Simulation summary

Ba2BiRhO6 (space group Fm-3m) | r²SCAN | formation energy per atom: -1.9 eV per atom
clinopyroxene CaZnGe2O6 (space group C2/c) | HSE | magnetic moment: 0.0 Bohr magnetons per atom
Mg2Mn3Se3S2 (space group I4/mmm) | HSE | calculated lowest direct bandgap: 2.80 eV
ScZrZn2 (space group Fm-3m) | PBEsol with the coupling to phonons | electronic specific heat coefficient γ: 14.79 mJ/(mol K²)